Compound & Symmetry & System & Functional & Result \\
\hline
Ag2HgGeTeSe3 & Cm & (010) surface & the study of adsorption in HSE06 (starting from r2SCAN+rVV10's structures) & O adsorption energy (HSE06) 1.60 eV; S adsorption energy (HSE06) 0.64 eV; ΔΔE_ads(O − S) from HSE06 hybrid DFT 0.958 eV \\
orthorhombic niobium copper silicide Nb$_2$CuSi$_2$ & #71 & (112) slab & the study of adsorption in HSE06 (starting from r2SCAN's structures) & O adsorption energy (HSE06) -1.385 eV \\
WAlB & Cmcm & (010) surface & the study of adsorption in HSE06 (starting from r2SCAN's structures) & O adsorption energy (HSE06) -1.538 eV \\
Hf4CN3 & R-3m & (01-18) surface & the study of adsorption in HSE06 (starting from r2SCAN's structures) & O adsorption energy (HSE06) -1.181 eV \\